{"compound": "a-Si:H with 10 at.% H (H12Si108 model)", "system": "reaction Si-H + CH3OH → Si-OCH3 + H2 of one molecule with one Si-H bond, at one 1.5 Å bond picked as typical, with the attacked Si bonded to H at 1.50, Si at 2.38, Si at 2.39 and Si at 2.41 Å, and the leaving H to 1 Si, in the product", "method": "r2SCAN+rVV10", "remark": "a learned potential made the glass", "distance of the molecule's oxygen atom from the attacked silicon atom [angstrom]": 1.69}